Relaxed structures from a DFT study of Ti on In's site at the In core of the 30° Shockley partial in InP (F-43m)

They can include metastable forms and reference structures, such as a clean host or a free molecule. Learned potentials proposed many of the starting structures, and made any amorphous part.

The defect in the dipole's cell (In287P288Ti, net moment 1 μB), relaxed in r2SCAN:
576
Lattice="22.3452 -20.4671 0.9988 21.172 20.4671 -0.9253 0 0 16.707" pbc="T T T"
P 13.006 9.792 -0.403
In 27.548 7.22 -0.255
P 27.513 9.776 -0.258
In 15.435 10.632 -0.274
In 29.909 10.639 -0.343
P 15.467 13.194 -0.25
P 17.895 6.389 -0.225
P 25.142 6.374 -0.193
In 20.314 7.228 -0.19
P 20.284 9.784 -0.206
In 22.698 10.629 -0.203
P 22.699 13.186 -0.165
In 17.891 14.044 -0.173
In 25.105 14.035 -0.2
In 25.218 3.819 -0.13
P 17.965 16.601 -0.079
P 25.131 16.591 -0.117
In 20.389 17.47 -0.059
In 15.86 0.443 0.036
In 22.944 0.415 0.031
P 13.523 -0.48 0.14
In 28.013 -2.972 0.247
In 13.549 -3.036 0.293
P 30.529 -7.225 0.396
P 32.971 -3.735 0.382
In 11.177 -6.57 0.483
In 32.947 -6.318 0.492
P 11.227 -4.053 0.493
P 8.738 -7.286 0.618
In 6.348 -3.007 0.737
In 35.42 -2.948 0.828
P 6.394 -0.443 0.872
In 4.061 0.469 0.992
P 42.965 -0.439 1.098
P 35.62 -0.396 1.221
In 40.572 0.43 1.167
P 4.409 3.004 1.244
In 6.86 3.834 1.305
P 6.922 6.391 1.421
In 35.929 3.878 1.514
P 35.965 6.43 1.55
P 9.977 -0.639 1.631
In 9.36 7.208 1.619
P 11.893 2.922 1.719
P 33.536 3.037 1.695
In 31.145 7.282 1.702
P 31.131 9.829 1.73
In 11.795 10.675 1.667
In 14.303 3.827 1.846
P 14.245 6.384 1.766
P 28.759 6.391 1.829
P 16.654 9.788 1.825
In 26.312 10.626 1.838
In 28.822 3.831 1.892
P 21.524 6.377 1.906
In 16.669 7.23 1.854
In 23.936 7.223 1.896
P 23.903 9.78 1.883
In 19.074 10.634 1.881
P 19.092 13.192 1.918
P 26.305 13.183 1.874
In 21.507 14.045 1.934
Ti 33.505 0.611 1.975
P 19.183 2.976 1.957
P 26.424 2.972 1.963
In 21.597 3.822 1.973
P 21.567 16.603 2.026
In 23.977 17.469 1.998
P 24.18 -0.44 2.115
P 31.325 -0.408 2.096
In 12.245 0.41 2.143
In 19.348 0.427 2.137
In 26.581 0.419 2.085
In 21.94 -16.616 2.246
P 16.947 -0.427 2.187
P 19.534 -17.478 2.293
P 22.008 -14.058 2.333
In 24.424 -13.206 2.34
In 21.996 -6.392 2.34
P 21.931 -3.836 2.265
In 17.103 -2.981 2.3
In 24.346 -2.991 2.275
In 17.198 -13.198 2.392
P 17.2 -10.642 2.423
P 24.449 -10.647 2.372
In 19.609 -9.795 2.374
In 26.87 -9.8 2.419
P 19.584 -7.238 2.358
P 26.864 -7.239 2.389
In 14.753 -6.406 2.447
P 14.709 -3.849 2.408
P 29.255 -3.821 2.369
In 31.684 -2.941 2.433
In 29.287 -6.383 2.466
In 9.964 -3.105 2.476
P 31.728 -10.684 2.564
In 12.375 -9.823 2.564
P 12.357 -7.272 2.607
P 34.161 -7.217 2.606
In 7.534 -6.439 2.715
In 36.595 -6.395 2.823
P 7.56 -3.886 2.775
In 7.826 0.43 2.802
P 36.653 -3.834 2.909
In 39.097 -2.997 3.008
P 2.975 -0.438 3.1
P 39.33 -0.444 3.215
In 0.586 0.437 3.16
In 36.937 0.409 3.336
P 8.136 2.93 3.377
P 37.105 2.979 3.572
In 10.594 3.726 3.746
P 10.585 6.31 3.729
In 34.767 7.256 3.659
In 32.385 3.939 3.814
P 32.346 6.477 3.779
In 13.002 7.216 3.836
P 13.006 9.789 3.775
In 29.926 10.653 3.831
In 27.554 7.237 3.92
P 27.523 9.793 3.918
In 15.43 10.642 3.902
P 15.453 13.206 3.926
P 15.527 2.971 3.972
P 30.016 2.981 3.977
In 17.954 3.818 4.03
In 25.217 3.823 4.045
P 17.888 6.375 3.954
P 25.15 6.379 3.982
In 20.308 7.223 3.989
P 20.286 9.781 3.97
In 22.701 10.633 3.975
P 22.715 13.193 4.011
In 17.878 14.049 4.005
In 25.125 14.051 3.976
P 22.814 2.97 4.069
P 17.939 16.607 4.103
P 25.192 16.613 4.058
In 20.361 17.467 4.12
P 27.719 -0.452 4.216
P 20.583 -0.438 4.211
In 15.662 0.426 4.238
In 22.978 0.419 4.195
In 30.097 0.413 4.194
P 23.132 -17.473 4.334
In 25.552 -16.611 4.339
In 20.721 -2.99 4.348
In 18.325 -16.621 4.392
P 25.629 -14.054 4.433
In 20.797 -13.206 4.427
P 23.209 -7.242 4.437
In 18.377 -6.397 4.449
P 18.319 -3.842 4.381
P 25.567 -3.845 4.382
In 27.987 -2.993 4.43
P 13.222 -0.436 4.369
P 18.39 -14.06 4.469
In 28.053 -13.208 4.501
P 20.813 -10.647 4.461
P 28.091 -10.646 4.519
In 15.998 -9.805 4.523
In 23.228 -9.799 4.457
P 15.974 -7.252 4.517
In 25.629 -6.401 4.466
In 13.477 -2.988 4.475
P 13.599 -10.666 4.617
In 30.518 -9.795 4.632
P 30.533 -7.223 4.574
P 32.994 -3.739 4.569
In 11.115 -6.363 4.669
In 32.953 -6.318 4.671
P 11.059 -3.77 4.687
P 8.733 -7.26 4.795
In 33.522 0.608 4.833
In 6.435 -3 4.905
In 35.457 -2.95 5.008
P 6.74 -0.44 4.996
In 4.294 0.428 5.134
P 42.865 -0.439 5.281
P 35.785 -0.448 5.441
In 40.468 0.429 5.353
P 4.447 2.983 5.41
In 6.885 3.818 5.462
P 6.934 6.38 5.584
In 35.92 3.882 5.672
P 35.97 6.434 5.736
P 33.559 3.021 5.845
In 9.364 7.207 5.787
In 11.795 10.674 5.844
P 11.842 2.887 5.926
P 14.23 6.361 5.947
In 31.147 7.276 5.889
P 31.131 9.824 5.906
In 14.275 3.797 6.035
In 28.806 3.839 6.048
P 28.755 6.396 6.004
In 16.658 7.219 6.028
P 16.649 9.78 5.996
In 26.31 10.62 6.016
P 19.191 2.975 6.131
P 26.413 2.969 6.14
In 21.603 3.82 6.15
P 21.527 6.375 6.082
In 23.938 7.22 6.071
P 23.902 9.776 6.059
In 19.071 10.63 6.054
P 19.093 13.189 6.086
P 26.299 13.175 6.057
In 21.508 14.046 6.103
P 31.495 -0.366 6.213
P 21.572 16.605 6.186
In 23.982 17.479 6.153
P 16.969 -0.437 6.284
P 24.143 -0.447 6.312
In 19.364 0.425 6.273
In 26.531 0.415 6.293
In 21.92 -16.616 6.426
P 19.511 -17.481 6.471
P 21.999 -14.058 6.51
In 24.413 -13.2 6.518
P 24.445 -10.642 6.548
P 19.58 -7.239 6.543
In 21.992 -6.395 6.522
P 14.71 -3.859 6.534
P 21.925 -3.84 6.452
P 29.257 -3.818 6.539
In 17.102 -2.99 6.456
In 24.339 -2.997 6.457
In 17.199 -13.195 6.571
P 17.2 -10.64 6.609
In 19.608 -9.795 6.555
In 26.867 -9.798 6.598
P 26.865 -7.238 6.565
In 14.758 -6.415 6.603
In 29.289 -6.379 6.642
In 31.671 -2.888 6.578
In 12.105 0.403 6.565
P 31.729 -10.685 6.738
In 12.375 -9.832 6.698
P 12.36 -7.281 6.695
P 34.162 -7.22 6.785
In 7.528 -6.454 6.904
In 9.928 -3.104 6.916
In 36.593 -6.393 7.014
P 7.529 -3.906 6.996
P 36.642 -3.835 7.116
In 39.08 -2.986 7.199
P 3 -0.426 7.184
In 7.684 0.447 7.229
In 0.601 0.436 7.267
P 39.281 -0.433 7.443
In 36.876 0.456 7.569
P 8.092 2.966 7.579
P 9.934 -0.63 7.741
P 37.089 3.009 7.751
In 34.758 7.275 7.835
In 10.562 3.746 7.942
In 32.375 3.871 7.925
P 10.576 6.324 7.909
P 32.356 6.433 7.951
In 12.997 7.219 8.013
P 13.006 9.791 7.952
In 29.912 10.633 8.006
P 15.556 2.976 8.145
P 29.998 2.997 8.137
P 17.895 6.389 8.128
In 27.549 7.22 8.103
P 20.284 9.784 8.146
P 27.513 9.776 8.097
In 15.434 10.635 8.078
P 15.466 13.197 8.1
In 30.18 0.447 8.227
In 17.97 3.837 8.201
In 25.217 3.817 8.228
P 25.143 6.373 8.162
In 20.314 7.228 8.164
In 22.698 10.629 8.151
P 22.699 13.186 8.188
In 17.89 14.046 8.177
In 25.105 14.036 8.153
P 25.13 16.591 8.235
P 22.811 2.966 8.252
P 17.963 16.604 8.266
In 20.386 17.472 8.291
P 20.534 -0.433 8.399
P 27.783 -0.436 8.36
In 15.862 0.442 8.391
In 22.939 0.413 8.389
P 23.138 -17.475 8.497
In 25.56 -16.614 8.496
In 20.703 -2.986 8.527
P 13.524 -0.481 8.494
In 18.319 -16.62 8.574
P 18.39 -14.06 8.648
P 25.631 -14.057 8.598
In 20.796 -13.206 8.607
P 20.817 -10.648 8.638
In 23.23 -9.799 8.636
P 23.214 -7.242 8.614
In 18.362 -6.391 8.628
In 25.633 -6.396 8.641
P 18.295 -3.834 8.561
P 25.575 -3.84 8.558
In 13.55 -3.037 8.647
In 27.995 -2.98 8.596
In 28.06 -13.222 8.668
P 28.091 -10.657 8.692
In 15.983 -9.798 8.702
P 15.955 -7.24 8.699
P 30.529 -7.229 8.75
P 32.97 -3.739 8.726
P 13.573 -10.634 8.797
In 30.517 -9.801 8.807
In 11.178 -6.572 8.836
In 32.947 -6.317 8.842
P 11.228 -4.055 8.847
P 8.739 -7.29 8.97
In 6.347 -3.007 9.09
In 35.411 -2.925 9.196
P 6.394 -0.443 9.223
In 4.06 0.469 9.341
P 42.953 -0.436 9.444
In 40.555 0.426 9.499
P 35.613 -0.393 9.624
P 4.408 3.004 9.597
In 6.86 3.834 9.658
P 6.922 6.39 9.775
In 35.922 3.883 9.865
P 35.968 6.435 9.907
P 9.977 -0.639 9.984
P 33.517 3.124 10.039
In 9.36 7.208 9.972
In 31.151 7.274 10.045
In 11.795 10.676 10.021
P 11.893 2.922 10.072
P 14.244 6.384 10.12
P 31.133 9.823 10.079
In 14.303 3.827 10.2
In 28.83 3.823 10.248
P 28.764 6.384 10.183
In 16.669 7.23 10.206
P 16.654 9.788 10.176
P 23.904 9.78 10.237
In 19.074 10.634 10.233
In 26.312 10.626 10.192
P 26.305 13.183 10.227
P 19.185 2.976 10.312
P 26.43 2.969 10.319
In 21.599 3.822 10.329
P 21.525 6.377 10.26
In 23.937 7.222 10.25
P 19.092 13.192 10.268
In 21.506 14.046 10.286
In 23.977 17.469 10.35
P 31.258 -0.453 10.357
In 26.58 0.415 10.442
P 21.567 16.604 10.375
P 16.949 -0.427 10.542
P 24.178 -0.441 10.474
In 12.245 0.41 10.497
In 19.351 0.427 10.495
P 19.526 -17.482 10.642
In 21.932 -16.619 10.597
P 21.929 -3.837 10.62
In 24.343 -2.993 10.629
P 22.004 -14.061 10.685
In 17.197 -13.194 10.747
In 24.42 -13.211 10.693
P 24.444 -10.652 10.725
In 19.609 -9.794 10.728
P 19.583 -7.238 10.712
P 26.856 -7.248 10.741
In 21.995 -6.392 10.694
P 29.233 -3.839 10.717
In 17.104 -2.981 10.654
In 33.507 0.659 10.688
P 17.201 -10.639 10.777
In 26.865 -9.807 10.772
In 14.753 -6.406 10.8
In 29.278 -6.395 10.818
P 14.71 -3.849 10.762
In 9.963 -3.105 10.829
In 31.653 -2.95 10.755
P 31.728 -10.684 10.918
In 12.375 -9.824 10.917
P 12.357 -7.272 10.961
P 34.162 -7.216 10.957
In 7.535 -6.441 11.066
P 7.56 -3.888 11.127
In 36.598 -6.397 11.177
In 7.825 0.429 11.155
P 36.659 -3.839 11.263
In 39.106 -3.007 11.362
P 2.975 -0.438 11.449
In 0.586 0.437 11.503
P 39.372 -0.458 11.578
In 36.982 0.376 11.685
P 8.136 2.93 11.73
P 37.1 2.959 11.917
In 34.776 7.265 12.014
In 10.593 3.726 12.099
P 10.585 6.311 12.083
P 32.346 6.513 12.144
P 13.005 9.79 12.129
In 32.383 3.985 12.158
In 13.001 7.216 12.19
In 29.928 10.651 12.18
P 15.527 2.971 12.326
P 30.039 2.969 12.327
P 17.888 6.376 12.307
P 25.153 6.378 12.336
In 20.308 7.224 12.342
In 27.559 7.235 12.272
P 20.286 9.782 12.323
P 27.525 9.792 12.271
In 15.431 10.638 12.255
In 22.701 10.634 12.328
P 15.456 13.2 12.278
In 25.124 14.052 12.329
P 22.819 2.971 12.425
In 17.954 3.819 12.384
In 25.224 3.821 12.401
P 22.715 13.194 12.364
In 17.882 14.041 12.36
P 25.191 16.614 12.41
In 30.131 0.391 12.49
P 17.947 16.598 12.456
In 20.367 17.465 12.473
P 27.74 -0.451 12.569
P 20.591 -0.435 12.569
In 15.661 0.426 12.592
In 22.988 0.419 12.557
P 23.13 -17.473 12.683
In 18.317 -16.627 12.741
In 25.551 -16.611 12.691
P 18.321 -3.839 12.735
P 25.566 -3.845 12.737
In 20.724 -2.988 12.704
P 13.222 -0.436 12.723
P 18.389 -14.064 12.821
P 25.629 -14.054 12.786
In 20.796 -13.208 12.78
P 20.813 -10.648 12.814
In 23.227 -9.8 12.81
P 23.209 -7.242 12.79
In 18.379 -6.394 12.803
In 25.628 -6.401 12.818
In 13.476 -2.987 12.829
In 27.987 -2.994 12.78
In 28.053 -13.207 12.855
P 28.091 -10.645 12.872
In 16.002 -9.8 12.877
P 15.977 -7.247 12.871
P 30.534 -7.221 12.925
P 32.99 -3.727 12.904
P 13.603 -10.657 12.973
In 30.519 -9.794 12.986
In 11.115 -6.362 13.022
In 32.953 -6.31 13.017
P 11.059 -3.769 13.04
P 8.734 -7.261 13.146
In 6.435 -3 13.258
P 6.738 -0.44 13.348
In 35.459 -2.969 13.361
In 4.293 0.428 13.486
In 33.603 0.659 13.489
P 42.892 -0.443 13.635
In 40.506 0.431 13.704
P 35.849 -0.472 13.822
P 4.446 2.983 13.762
In 6.884 3.818 13.815
P 6.934 6.381 13.938
In 35.956 3.891 14.025
P 35.981 6.442 14.09
In 9.364 7.209 14.141
P 33.568 3.11 14.22
In 11.794 10.678 14.197
P 11.841 2.887 14.28
P 14.23 6.361 14.301
In 31.141 7.293 14.251
P 31.129 9.837 14.263
In 14.274 3.797 14.388
In 28.824 3.832 14.395
P 21.527 6.377 14.434
P 28.758 6.392 14.356
In 16.658 7.218 14.382
In 23.939 7.221 14.422
P 16.649 9.779 14.351
P 23.902 9.777 14.412
In 19.071 10.628 14.409
In 26.311 10.621 14.368
P 19.094 13.187 14.443
P 26.299 13.175 14.409
P 19.191 2.976 14.484
P 26.427 2.971 14.495
In 21.603 3.822 14.502
In 21.509 14.045 14.458
P 21.574 16.604 14.542
In 23.984 17.478 14.508
P 16.97 -0.436 14.637
P 31.486 -0.372 14.57
In 19.365 0.426 14.626
P 24.17 -0.441 14.671
In 26.566 0.419 14.652
P 19.515 -17.478 14.82
In 21.924 -16.614 14.777
P 21.931 -3.836 14.807
In 17.103 -2.988 14.81
In 24.345 -2.992 14.813
P 22.001 -14.056 14.863
In 17.209 -13.188 14.923
In 24.415 -13.198 14.871
P 24.447 -10.64 14.902
In 19.613 -9.791 14.909
P 19.584 -7.235 14.897
P 26.868 -7.234 14.918
In 21.997 -6.391 14.876
P 14.711 -3.857 14.888
P 29.264 -3.812 14.891
In 31.685 -2.901 14.931
In 12.104 0.403 14.918
P 17.205 -10.634 14.962
In 26.869 -9.794 14.951
P 12.36 -7.277 15.05
In 14.759 -6.412 14.957
In 29.292 -6.375 14.993
P 31.729 -10.683 15.092
In 12.376 -9.826 15.052
P 34.159 -7.214 15.136
In 7.528 -6.454 15.256
P 7.529 -3.906 15.349
In 9.927 -3.104 15.269
In 36.596 -6.406 15.367
P 36.654 -3.847 15.464
P 3.006 -0.426 15.54
In 39.095 -2.998 15.552
In 0.61 0.438 15.627
In 7.682 0.447 15.582
P 39.346 -0.449 15.8
In 36.967 0.446 15.92
P 8.091 2.966 15.932
P 9.933 -0.63 16.095
P 37.107 3 16.108
In 34.764 7.284 16.187
In 10.561 3.746 16.296
In 32.391 3.91 16.33
P 10.575 6.325 16.262
P 32.356 6.461 16.315
In 12.997 7.219 16.366
P 15.556 2.976 16.498
P 30.015 3.015 16.496
In 30.229 0.472 16.627
P 22.811 2.968 16.602
In 17.969 3.838 16.554
P 27.828 -0.423 16.729
P 20.538 -0.431 16.751
P 23.14 -17.473 16.85
In 18.335 -16.618 16.93
In 25.562 -16.613 16.85
P 18.297 -3.832 16.914
P 25.59 -3.83 16.913
In 20.704 -2.984 16.88
P 18.395 -14.058 17.002
P 25.633 -14.056 16.952
In 20.802 -13.203 16.961
In 28.061 -13.219 17.022
P 28.093 -10.654 17.046
P 20.821 -10.644 16.992
In 23.234 -9.794 16.99
P 23.221 -7.236 16.967
In 18.365 -6.389 16.982
In 25.64 -6.388 16.995
P 13.577 -10.627 17.15
In 15.987 -9.794 17.055
P 15.957 -7.237 17.052
In 30.518 -9.799 17.162
